RbNaLiH3 in #44 by r2SCAN+D3(BJ) -> mean electronic dielectric constant ε∞ 2.940, static refractive index n(0) averaged over directions 1.715
Pd2AuCu3 in P4/mmm by DFT (PBEsol) -> D(E) averaged from about 0.2 eV below to about 0.2 eV above EF 0.272 states/eV per atom, single-crystal elastic constant C11 183.9 GPa, single-crystal elastic constant C12 183.9 GPa, single-crystal elastic constant C13 167.7 GPa, single-crystal elastic constant C33 220.1 GPa, single-crystal elastic constant C44 104.8 GPa